{"compound": "a-C:H with a hydrogen content of 36 at.% (simulation cell C96H54)", "system": "reaction C-C + HBr → C-Br + H-C of one molecule with one C-C bond, mean over 2 typical bonds", "method": "r²SCAN+rVV10", "remark": "barely checked against measurements; the glass is a bond-switching model; probably about 0.2 eV too low, to judge by coupled cluster on molecules; many such bonds gave no path; at some sites the product is barely a minimum", "transition state energy E_TS (referenced to the free gas and pristine glass) [eV]": 3.28, "ΔE‡ relative to the molecule's lowest minimum beside the bond [eV]": 2.21}
{"compound": "NH2/NH-terminated β-Si3N4(0001) (6.0 NH2/nm², 6.0 NH/nm²)", "system": "etch step (*N)2(*NH)Si(CF3) + HF(g) + H2O(g) → (*N)2SiF(CF3) + *NH2 + H2O(g) (HF breaking the Si-N back bond (to *NH), with H2O as the proton's relay), 1.50 nm² cell", "method": "rev-vdW-DF2//r²SCAN+rVV10", "remark": "r2SCAN+rVV10 missed its lab check on barriers; a lower path may exist; the path runs on past a lower adduct", "ΔE‡ measured from the separated reactants [eV]": 0.91, "reverse barrier height (from an intermediate state) [eV]": 1.19}